First-principles data

PBEsol predicts that a film, in (10-10) orientation, of ZnRuLa (slab thickness of about 12 Å, indexed in the ordered cell, La atoms nearest the surface replaced with Y) has a near-Fermi-level density of states (DOS, window half-width ≈ 0.2 eV) of 0.681 states/eV per atom.
PBEsol gives the (0001) surface of MnIr2Al4 (R-3m) (6.7 Å film) a near-Fermi-level density of states (DOS, window half-width ≈ 0.2 eV) of 0.681 states/eV per atom, a spin polarisation near the Fermi level of -49.87 % and a largest local magnetic moment (spin contribution) of 3.013 Bohr magnetons.
HSE06 predicts that the (11-20) surface of Ti2WMoC4 (R3m) (7.6 Å film) has a near-Fermi-level density of states (DOS, window half-width ≈ 0.2 eV) of 0.276 states/eV per atom.
r2SCAN gives Mo2VB2 (P4/mbm) a near-Fermi-level density of states (DOS, window half-width ≈ 0.2 eV) of 0.458 states/eV per atom.